DFT results

crystal; system; method; remark; result
gaseous ZrCl3(thf); name: trichloro(tetrahydrofuran)zirconium; ωB97M-V//ωB97X-D3(BJ); not checked against measurements; adiabatic ionization energy (AIE) 5.80 eV
gaseous TiI2; name: titanium diiodide; r2SCAN-D4//ωB97X-D3(BJ); not checked against measurements; adiabatic ionization energy (AIE) 7.63 eV
gaseous CF2CFCF2; name: pentafluoroallyl radical; PBE0-D3(BJ)//ωB97X-D3(BJ); -; adiabatic ionization energy (AIE) 7.83 eV
gaseous SnH(py); name: hydrido(pyridine)tin; ωB97M-V//ωB97X-D3(BJ); not checked against measurements; adiabatic ionization energy (AIE) 5.63 eV
gaseous CdBr2; name: cadmium dibromide; B2GP-PLYP-D3(BJ)//ωB97X-D3(BJ); not checked against measurements; "adiabatic ionization energy (AIE) 10.45 eV; electron affinity (vertical) 0.72 eV; electron affinity E(optimized neutral) − E(optimized anion) 1.57 eV; E(neutral) − E(anion) at the anion's equilibrium geometry 2.57 eV"
gaseous RuCl2(CO); name: carbonyldichlororuthenium; B2GP-PLYP-D3(BJ)//ωB97X-D3(BJ); "not checked against measurements; a ground state's spin is unsure"; adiabatic ionization energy (AIE) 9.19 eV
gaseous InCl3(PH3); name: trichloro(phosphine)indium; CCSD(T)//ωB97X-D3(BJ); "not checked against measurements; DFT may falsely share the charge between the ion's pieces"; adiabatic ionisation potential (AIP) for forming the cation as weakly bound fragments 9.77 eV
gaseous Sn(NEtMe)3; name: tris(ethylmethylamido)tin; B2GP-PLYP-D3(BJ)//ωB97X-D3(BJ); "not checked against measurements; the ion is at best metastable"; adiabatic ionization energy (AIE) 6.00 eV
gaseous MnO; name: manganese monoxide; r2SCAN-D4//ωB97X-D3(BJ); not checked against measurements; "adiabatic ionization energy (AIE) 8.96 eV; electron affinity (vertical) 1.07 eV; electron affinity E(optimized neutral) − E(optimized anion) 1.08 eV; E(neutral) − E(anion) at the anion's equilibrium geometry 1.12 eV"
gaseous BF2(NH3); name: amminedifluoroboron; ωB97M-V//ωB97X-D3(BJ); "not checked against measurements; a structure keeps a stray imaginary mode"; adiabatic ionization energy (AIE) 5.24 eV
gaseous GeOCl; name: chlorooxogermanium; ωB97M-V//ωB97X-D3(BJ); not checked against measurements; "adiabatic ionization energy (AIE) 9.52 eV; electron affinity (vertical) 3.09 eV; electron affinity E(optimized neutral) − E(optimized anion) 3.52 eV; E(neutral) − E(anion) at the anion's equilibrium geometry 3.84 eV"
gaseous CoCp; name: (cyclopentadienyl)cobalt; B2GP-PLYP-D3(BJ)//ωB97X-D3(BJ); this method's mean absolute error is over its lab check's limit; adiabatic ionization energy (AIE) 7.06 eV
gaseous TaCl5(NHMe2); name: pentachloro(dimethylamine)tantalum; ωB97M-V//ωB97X-D3(BJ); not checked against measurements; "adiabatic ionisation potential (AIP) for forming the cation as weakly bound fragments 9.02 eV; electron affinity (vertical) 2.11 eV; electron affinity E(optimized neutral) − E(optimized anion) 2.44 eV; E(neutral) − E(anion) at the anion's equilibrium geometry 2.71 eV"
gaseous MgF2; name: magnesium difluoride; PBE0-D3(BJ)//ωB97X-D3(BJ); not checked against measurements; "adiabatic ionization energy (AIE) 12.44 eV; electron affinity (vertical) 0.47 eV; electron affinity E(optimized neutral) − E(optimized anion) 0.83 eV; E(neutral) − E(anion) at the anion's equilibrium geometry 1.47 eV"
gaseous TiCl4(PH3); name: tetrachloro(phosphine)titanium; PBE0-D3(BJ)//ωB97X-D3(BJ); "not checked against measurements; DFT may falsely share the charge between the ion's pieces"; adiabatic ionisation potential (AIP) for forming the cation as weakly bound fragments 9.22 eV
gaseous LaHEt; name: ethylhydridolanthanum; ωB97M-V//ωB97X-D3(BJ); not checked against measurements; adiabatic ionization energy (AIE) 5.00 eV
gaseous MoCl5(NHtBu); name: (tert-butylamido)pentachloromolybdenum; B2GP-PLYP-D3(BJ)//ωB97X-D3(BJ); "not checked against measurements; the neutral has a lower form; the ion is at best metastable"; first adiabatic ionization energy (cation relaxes to a rearranged structure) 8.53 eV
gaseous LaI3; name: lanthanum triiodide; B2GP-PLYP-D3(BJ)//ωB97X-D3(BJ); not checked against measurements; "first adiabatic ionization energy (cation relaxes to a rearranged structure) 8.58 eV; electron affinity E(optimized neutral) − E(optimized anion) 1.85 eV"
gaseous VH3; name: vanadium trihydride; ωB97M-V//ωB97X-D3(BJ); not checked against measurements; "first adiabatic ionization energy (cation relaxes to a rearranged structure) 6.87 eV; electron affinity (vertical) 1.11 eV; electron affinity E(optimized neutral) − E(optimized anion) 1.53 eV; E(neutral) − E(anion) at the anion's equilibrium geometry 1.79 eV"
gaseous W(CO)3(NH3); name: amminetricarbonyltungsten; ωB97M-V//ωB97X-D3(BJ); "not checked against measurements; far from the other functionals"; adiabatic ionization energy (AIE) 6.93 eV
gaseous GeF3(OMe2); name: (dimethyl ether)trifluorogermanium; ωB97M-V//ωB97X-D3(BJ); not checked against measurements; adiabatic ionization energy (AIE) 7.03 eV
gaseous Ph; name: phenyl radical; B2GP-PLYP-D3(BJ)//ωB97X-D3(BJ); -; "adiabatic ionization energy (AIE) 8.16 eV; electron affinity E(optimized neutral) − E(optimized anion) 1.06 eV"
gaseous Al(OH)2; name: dihydroxoaluminium; PBE0-D3(BJ)//ωB97X-D3(BJ); "not checked against measurements; a structure keeps a stray imaginary mode"; adiabatic ionization energy (AIE) 7.39 eV
gaseous Ru(MeCp)2; name: bis(methylcyclopentadienyl)ruthenium; B2GP-PLYP-D3(BJ)//ωB97X-D3(BJ); not checked against measurements; adiabatic ionization energy (AIE) 7.07 eV